Simulation summary

At the LAK on r²SCAN geometries level, an In atom (bonded to 6 O; 3.46 Å from the defect) at interstitial H (charge -1; as H on metal; nearest metals Zn at 1.7 Å, In at 1.9 Å, Zn at 2.7 Å, Ga at 2.9 Å and Zn at 3.4 Å) in amorphous In-Ga-Zn-O (In:Ga:Zn = 1:1:2) (remark: such values missed their lab check, which had only other elements; a learned potential made the glass; usually not the lowest form at this charge; includes a lasting rearrangement of the glass) shows a ¹¹⁵In nuclear quadrupole coupling constant (C_Q) of 240 MHz.
At the transition-state theory on rev-vdW-DF2//r²SCAN+rVV10 level, the reaction MoO2Cl2 → MoO2Cl* + Cl* on wurtzite CoO(0001) with 5.7 bridging OH per nm² (a model of cobalt's native oxide) (1.40 nm² cell, gas at 10 Pa) (remark: this method missed its lab check on sticking probabilities; includes a rearrangement of the surface; other bonds change too; the product can fall back, so it assumes a further step that takes 1 s; this method nearly closes the oxide's gap) shows a log10 of the site-normalized net reaction rate in s⁻¹ at 150 °C, with competing channels neglected of 1.6, a log10 of the site-normalized net reaction rate in s⁻¹ at 250 °C, with competing channels neglected of 1.4, a log10 of the site-normalized net reaction rate in s⁻¹ at 350 °C, with competing channels neglected of 1.3 and a log10 of the site-normalized net reaction rate in s⁻¹ at 450 °C, with competing channels neglected of 1.2.
According to RPBE//rev-vdW-DF2, Mo(OH)(a) → MoO(a) + H(a) on the Mo(321) facet has an intrinsic activation energy of the surface step, from the adsorbed reactant of 0.89 eV.
At the ωB97X-D3(BJ) level, gaseous Hf(OEt)3⁺ (singlet, cation of: triethoxohafnium) shows a Hirshfeld atomic charge of Hf of 1.19 e and a Hirshfeld charge on each ethoxo ligand of -0.06 e.
According to r²SCAN, Pd on Si's site in GeSi3 (P-4m2) (an ordered alloy, on the 1c site with 4 Si neighbours at a mean 2.36 Å) has a nearest-neighbor Pd-Si distance (charge state +2) of 2.37 angstrom, an off-center displacement of Pd (charge state +2) of 0.11 angstrom, a nearest-neighbor Pd-Si distance (charge state +1) of 2.36 angstrom, an off-center displacement of Pd (charge state +1) of 0.06 angstrom, a nearest-neighbor Pd-Si distance (charge state 0) of 2.32 angstrom and an off-center displacement of Pd (charge state 0) of 0.23 angstrom.
According to harmonic transition-state theory on rev-vdW-DF2, CHNH2(ads) → CHNH(ads) + H(ads) on Al-terminated θ-phase CuAl2(001) (remark: this method missed its lab check on barriers) has a lg(k_fwd/s⁻¹) at 200 °C of 1.0, a lg(k_fwd/s⁻¹) at 300 °C of 3.2, a lg(k_fwd/s⁻¹) at 400 °C of 4.7 and a log10 of the reverse rate constant in s⁻¹ at 300 °C, per site at unit coverages of 4.5.
According to r²SCAN, a Ga atom (bonded to 4 O at 1.84 to 1.87 Å) in amorphous In-Ga-Zn-O (In:Ga:Zn = 2:1:1) (sample 7, generated by quenching, no defect introduced) (remark: such values missed their lab check; a learned potential made the glass) has a ⁷¹Ga quadrupolar coupling constant C_Q of 6.1 MHz and an asymmetry parameter η of the electric field gradient tensor of 0.56.
At the scalar-relativistic MP2 level, a two-atom system of uncharged Zn and Bi in free space (lowest potential curve found, separated-atom asymptote set to zero) (remark: not checked against measurements; lacks spin-orbit coupling, which matters here) shows an interaction energy ΔE_int at 1.8 Å of 5.955 eV, an interaction energy ΔE_int at 2 Å of 2.380 eV, an interaction energy ΔE_int at 2.2 Å of 1.012 eV, an interaction energy ΔE_int at 2.4 Å of 0.405 eV, an interaction energy ΔE_int at 2.6 Å of 0.081 eV and an interaction energy ΔE_int at 2.8 Å of -0.017 eV.